Crystal, System, Theory, Remark, Result
HF adsorbed on the clean TiC(100) surface, "non-dissociative adsorption, θ = 0.82 nm⁻²", r2SCAN+rVV10, "at best metastable, as a reacted form is lower in r2SCAN+rVV10", "surface deformation energy 0.04 eV; molecular deformation energy on adsorption 0.12 eV; interaction term of the adsorption energy, with adsorbate and surface in their deformed geometries -0.72 eV; non-local van der Waals contribution to the adsorption energy -0.09 eV; ΔE_ZPE on adsorption 0.04 eV; maximum harmonic frequency of the adsorbate 2691 cm⁻¹"
NH2 on monoclinic HfO2(001) after fluorination to 7.6 bridging F per square nanometre, "non-dissociative adsorption, θ = 0.95 nm⁻²", r2SCAN+rVV10, "one of several forms of this termination; the surface is metastable, as it has a lower form", "surface deformation energy 0.22 eV; molecular deformation energy on adsorption 0.05 eV; interaction term of the adsorption energy, with adsorbate and surface in their deformed geometries -1.64 eV; non-local van der Waals contribution to the adsorption energy -0.15 eV; ΔE_ZPE on adsorption 0.13 eV; maximum harmonic frequency of the adsorbate 3525 cm⁻¹"
"tricarbonyl(1,3-cyclohexadiene)ruthenium adsorbed on β-Si3N4(0001) with 6.0 NH2 and 6.0 NH per nm²", "non-dissociative adsorption, θ = 0.67 nm⁻²", r2SCAN+rVV10, -, "surface deformation energy 0.02 eV; molecular deformation energy on adsorption 0.01 eV; interaction term of the adsorption energy, with adsorbate and surface in their deformed geometries -0.65 eV; non-local van der Waals contribution to the adsorption energy -0.43 eV"
GaCl3 adsorbed on bare β-Ga2O3(010), "coverage 0.73 per nm², intact", r2SCAN+rVV10, "the surface is metastable, as it has a lower form; at best metastable, as a reacted form is lower in r2SCAN+rVV10", "surface deformation energy 0.78 eV; molecular deformation energy on adsorption 0.71 eV; interaction term of the adsorption energy, with adsorbate and surface in their deformed geometries -4.40 eV; non-local van der Waals contribution to the adsorption energy -0.46 eV; ΔE_ZPE on adsorption 0.04 eV; maximum harmonic frequency of the adsorbate 392 cm⁻¹"
"HI on p(2×2)-O/Ru(0001), 0.25 ML O in hcp hollows", "non-dissociative adsorption, θ = 0.99 nm⁻²", r2SCAN+rVV10, "at best metastable, as a reacted form is lower in r2SCAN+rVV10", "surface deformation energy 0.03 eV; molecular deformation energy on adsorption 0.01 eV; interaction term of the adsorption energy, with adsorbate and surface in their deformed geometries -1.08 eV; non-local van der Waals contribution to the adsorption energy -0.32 eV; ΔE_ZPE on adsorption 0.04 eV; maximum harmonic frequency of the adsorbate 2110 cm⁻¹"
SiCl2 adsorbed on α-cristobalite SiO2(101) with a mixed termination of 2.4 trimethylsiloxy and 2.4 OH nm⁻², "non-dissociative adsorption, θ = 0.61 nm⁻²", r2SCAN+rVV10, "distant slab atoms move, so it may depend on the cell's size; one of several forms of this termination; at best metastable, as a reacted form is lower in r2SCAN+rVV10", "surface deformation energy 0.38 eV; molecular deformation energy on adsorption 0.06 eV; interaction term of the adsorption energy, with adsorbate and surface in their deformed geometries -1.20 eV; non-local van der Waals contribution to the adsorption energy -0.37 eV; ΔE_ZPE on adsorption 0.03 eV; maximum harmonic frequency of the adsorbate 460 cm⁻¹"
"(benzene)(1,3-cyclohexadiene)ruthenium adsorbed on TiN(111), with a full layer of O in the places of the next N", "non-dissociative adsorption, θ = 1.08 nm⁻²", r2SCAN+rVV10, an idealized termination; a bond of the surface opens, "surface deformation energy 1.62 eV; molecular deformation energy on adsorption 0.41 eV; interaction term of the adsorption energy, with adsorbate and surface in their deformed geometries -2.84 eV; non-local van der Waals contribution to the adsorption energy -0.55 eV"
"atomic Cl adsorbed on θ-TaN(0001), with a full layer of NH in the places of the next N", coverage of 1.12 × 10¹⁴ cm⁻², r2SCAN+rVV10, an idealized termination, "surface deformation energy 0.26 eV; interaction term of the adsorption energy, with adsorbate and surface in their deformed geometries -2.87 eV; non-local van der Waals contribution to the adsorption energy -0.11 eV; ΔE_ZPE on adsorption 0.02 eV; maximum harmonic frequency of the adsorbate 175 cm⁻¹"
adsorbed COS on unpassivated Si(100) with a p(2×2) buckled-dimer reconstruction, "non-dissociative adsorption, θ = 0.85 nm⁻²", r2SCAN+rVV10, "partly dissociated, with a bond stretched by over 18%", "surface deformation energy 0.35 eV; molecular deformation energy on adsorption 2.81 eV; interaction term of the adsorption energy, with adsorbate and surface in their deformed geometries -5.03 eV; non-local van der Waals contribution to the adsorption energy -0.17 eV; ΔE_ZPE on adsorption 0.01 eV; maximum harmonic frequency of the adsorbate 1777 cm⁻¹"
"(2,4-dimethylpentadienyl)(ethylcyclopentadienyl)ruthenium adsorbed on diamond(100)-(2×1), with one H on each dimer atom", "non-dissociative adsorption, θ = 0.99 nm⁻²", r2SCAN+rVV10, -, "surface deformation energy 0.00 eV; molecular deformation energy on adsorption 0.02 eV; interaction term of the adsorption energy, with adsorbate and surface in their deformed geometries -0.68 eV; non-local van der Waals contribution to the adsorption energy -0.62 eV"
H2S adsorbed on bare RuO2(110), "coverage 0.85 per nm², intact", r2SCAN+rVV10, "the slab's magnetism is unchecked; the slab's magnetism is probably much exaggerated; at best metastable, as a reacted form is lower in r2SCAN+rVV10", "surface deformation energy 0.11 eV; molecular deformation energy on adsorption 0.02 eV; interaction term of the adsorption energy, with adsorbate and surface in their deformed geometries -1.52 eV; non-local van der Waals contribution to the adsorption energy -0.23 eV; ΔE_ZPE on adsorption 0.08 eV; maximum harmonic frequency of the adsorbate 2651 cm⁻¹"
"BF3/CoSi2(111), clean surface, Si-Co-Si trilayer termination", "non-dissociative adsorption, θ = 0.91 nm⁻²", r2SCAN+rVV10, "at best metastable, as a reacted form is lower in r2SCAN+rVV10", "surface deformation energy 0.00 eV; molecular deformation energy on adsorption 0.01 eV; interaction term of the adsorption energy, with adsorbate and surface in their deformed geometries -0.26 eV; non-local van der Waals contribution to the adsorption energy -0.15 eV; ΔE_ZPE on adsorption 0.01 eV; maximum harmonic frequency of the adsorbate 1439 cm⁻¹"
pyridine adsorbed on bare RuAl(110), "non-dissociative adsorption, θ = 1.00 nm⁻²", r2SCAN+rVV10, -, "surface deformation energy 0.58 eV; molecular deformation energy on adsorption 1.77 eV; interaction term of the adsorption energy, with adsorbate and surface in their deformed geometries -4.53 eV; non-local van der Waals contribution to the adsorption energy -0.61 eV"
trisilylamine adsorbed on amorphous Al2O3 with 7.2 OH per nm², "non-dissociative adsorption, θ = 0.90 nm⁻²", r2SCAN+rVV10, "one small patch, and a learned potential made the glass; the surface is metastable, as it has a lower form", "surface deformation energy 0.15 eV; molecular deformation energy on adsorption 0.19 eV; interaction term of the adsorption energy, with adsorbate and surface in their deformed geometries -1.15 eV; non-local van der Waals contribution to the adsorption energy -0.47 eV"
SiMe3(NEt2) adsorbed on bare W(110), "non-dissociative adsorption, θ = 0.88 nm⁻²", r2SCAN+rVV10, -, "surface deformation energy 0.11 eV; molecular deformation energy on adsorption 0.54 eV; interaction term of the adsorption energy, with adsorbate and surface in their deformed geometries -1.82 eV; non-local van der Waals contribution to the adsorption energy -0.90 eV"
OH on unpassivated NiSi(010) in Pnma notation (short axis = b), "non-dissociative adsorption, θ = 0.89 nm⁻²", r2SCAN+rVV10, "the thin slab distorts; the surface is metastable, as it has a lower form", "surface deformation energy 0.08 eV; molecular deformation energy on adsorption 0.00 eV; interaction term of the adsorption energy, with adsorbate and surface in their deformed geometries -4.51 eV; non-local van der Waals contribution to the adsorption energy -0.09 eV; ΔE_ZPE on adsorption 0.13 eV; maximum harmonic frequency of the adsorbate 3783 cm⁻¹"
"butanal adsorbed on hydroxylated monoclinic ZrO2(-111), with 4.5 bridging OH per nm²", "non-dissociative adsorption, θ = 0.75 nm⁻²", r2SCAN+rVV10, a bond of the surface opens, "surface deformation energy 1.63 eV; molecular deformation energy on adsorption 1.64 eV; interaction term of the adsorption energy, with adsorbate and surface in their deformed geometries -4.67 eV; non-local van der Waals contribution to the adsorption energy -0.30 eV"
Si2Cl6 adsorbed on bare amorphous InGaZnO4, "coverage 0.86 per nm², intact", r2SCAN+rVV10, "one small patch, and a learned potential made the glass; at best metastable, as a reacted form is lower in r2SCAN+rVV10", "surface deformation energy 0.88 eV; molecular deformation energy on adsorption 3.11 eV; interaction term of the adsorption energy, with adsorbate and surface in their deformed geometries -5.99 eV; non-local van der Waals contribution to the adsorption energy -0.64 eV"
HF adsorbed on a bare anatase TiO2(101) slab, "non-dissociative adsorption, θ = 0.86 nm⁻²", r2SCAN+rVV10, -, "surface deformation energy 0.20 eV; molecular deformation energy on adsorption 0.03 eV; interaction term of the adsorption energy, with adsorbate and surface in their deformed geometries -0.93 eV; non-local van der Waals contribution to the adsorption energy -0.10 eV; ΔE_ZPE on adsorption 0.08 eV; maximum harmonic frequency of the adsorbate 3401 cm⁻¹"
"CH4 adsorbed on bare Si0.5Ge0.5(100), with buckled dimers (p(2×2))", "coverage 0.82 per nm², intact", r2SCAN+rVV10, one random arrangement of the alloy, "surface deformation energy 0.00 eV; molecular deformation energy on adsorption 0.00 eV; interaction term of the adsorption energy, with adsorbate and surface in their deformed geometries -0.19 eV; non-local van der Waals contribution to the adsorption energy -0.11 eV; ΔE_ZPE on adsorption 0.01 eV; maximum harmonic frequency of the adsorbate 3137 cm⁻¹"
Y(EtCp)3 adsorbed on bare Cu(111), "non-dissociative adsorption, θ = 0.67 nm⁻²", r2SCAN+rVV10, -, "surface deformation energy 0.05 eV; molecular deformation energy on adsorption 0.32 eV; interaction term of the adsorption energy, with adsorbate and surface in their deformed geometries -1.96 eV; non-local van der Waals contribution to the adsorption energy -1.10 eV"
EtOH adsorbed on bare GaN(10-10), "non-dissociative adsorption, θ = 1.01 nm⁻²", r2SCAN+rVV10, "at best metastable, as a reacted form is lower in r2SCAN+rVV10", "surface deformation energy 0.30 eV; molecular deformation energy on adsorption 0.47 eV; interaction term of the adsorption energy, with adsorbate and surface in their deformed geometries -2.54 eV; non-local van der Waals contribution to the adsorption energy -0.27 eV"